Simulation summary

H_Al in RhAl(110) (Al/Rh-terminated, site depth 2.2 Å), H sitting off-center within the vacancy, E_f of the vacancy included by RPBE on rescaled rev-vdW-DF2 geometries (remark: the same calculation in rev-vdW-DF2 missed its lab check on pure metals) -> H-for-Al substitution energy vs. ½ H₂(g) and bulk Al 2.81 eV, solute segregation energy (zero at the corresponding site 4.3 Å deep, negative where this site is more stable) 0.01 eV
H₂F₃⁻-induced Si–O scission of Si(NH₂)₂(OH)-OSiH₃ (SiON cluster model) in water, 3 extra explicit H2O, [etchant] = 1 M, associative alternative to the lowest pathway found by PBE0-D3(BJ)/SMD//B3LYP-D4 (remark: this method missed its lab check) -> Gibbs free energy barrier at 25 °C (largest rise from the reactants or any preceding minimum) 96.5 kJ mol⁻¹
HfZrO₄ (Pc, #7), point defect Sr_{Hf}, N↑ − N↓ equivalent to 0 μB at q = 0 and 1 μB at q = -1 by DD-r2SCAN (remark: a lower electronic state was found; one charge is never the lowest (negative U); from an extrapolated curve; such values missed their lab check) -> E_rel (q = -1, from the q = 0 geometry) 4.38 eV, Huang-Rhys parameter for charge state -1, from the relaxed geometry of charge state 0 170
unpassivated a-InGaZnO₄, one impact of a neutral 15 eV Ar atom, perpendicular incidence, aimed 0.1 Å off the highest In atom, path 1.69 Å from O (at the top) and 0.10 Å from In (1.2 Å below the top), substrate at 0 K, depths from the host's highest atom, positive downward, negative above by r2SCAN molecular dynamics (remark: one trajectory, not a mean; a learned potential made the glass) -> instantaneous slab kinetic energy (t = 54.1 fs) 6.25 eV, instantaneous slab kinetic energy (t = 66.8 fs) 6.18 eV, instantaneous slab kinetic energy (t = 79.3 fs) 6.15 eV, instantaneous slab kinetic energy (t = 122.3 fs) 4.28 eV, instantaneous slab kinetic energy (t = 206.3 fs) 4.11 eV